At the a learned potential, Reuss's bound at 300 K, on a structure that the potential relaxed and DFT didn't level, double perovskite Ba2LiO6Re shows a Reuss-averaged bulk modulus B_R at 300 K (ML potential) of 92.5 GPa. According to Meep, on r2SCAN, La2SeSn [#166] has a wire-grid polarizer extinction ratio at 365 nm of 17.9 dB and an optical transmission through the wire-grid polarizer (WGP) at 365 nm of 66 %. According to r2SCAN+U, CrO3V [#161] (remark: the magnetic order is undecided) has a largest atom-resolved magnetic moment of 2.39 Bohr magnetons, a saturation magnetization of 0.00 T and an energy by which FM order is favored over the best competing order of -29 meV per magnetic atom. At the r²SCAN level, TmRh6Si4 [P-6m2] shows a shear modulus of 98 GPa and a Young's modulus E of 256 GPa. At the r²SCAN level, Nb5Si3 (pentaniobium trisilicide) [#140] shows a line resistivity at 8 nm linewidth and 300 K (square cross-section, r2SCAN with any spin-orbit coupling correction) of 42.9 μΩ-cm, a Drude relaxation time at 300 K of 13.8 fs, a phonon-limited resistivity at 77 K from the Ziman formula (r2SCAN, including any spin-orbit correction) of 2.73 μΩ-cm, a r2SCAN plasma frequency of 3.73 eV, a r2SCAN phonon-limited temperature coefficient of resistivity α at 300 K with any correction for spin-orbit coupling of 0.388 % per K and a r2SCAN electrical resistivity anisotropy ratio (max/min, including any SOC correction) of 1.09. At the r2SCANh level, Ba2BiScO6 [Fm-3m] shows a static ε_r of 24.9. At the r2SCAN+U level, SrCu3Ti4O12 [Im-3] shows a shear modulus of 125 GPa and a Young's modulus E of 316 GPa. According to r²SCAN, CsS2Tb [#194] has a bulk modulus B_0 of 45 GPa. According to r²SCAN, Pb4RbRh [#140] has a density of 8.54 g/cm^3, an energy above the convex hull of competing phases of 6 meV per atom, a cohesive energy of the solid of 3.12 eV atom⁻¹ and a DOS at E_F of 0.20 per eV per atom. At the HSE06 level, Cl4DyNa [#2] (remark: 4f levels left out) shows a theoretical band gap E_g of 5.89 eV. According to r²SCAN, Mn2Co3Si [Cmmm] has a density of 7.81 g/cm^3, an energy above the convex hull of competing phases of 58 meV per atom, a cohesive energy of the solid of 4.55 eV atom⁻¹ and a DOS at E_F of 0.41 per eV per atom. According to optB86b-vdW, SiTe (silicon monotelluride) [#166] has a density of 5.03 g/cm^3, an energy above the convex hull of competing phases of 60 meV per atom and a DOS at E_F of 0.08 per eV per atom.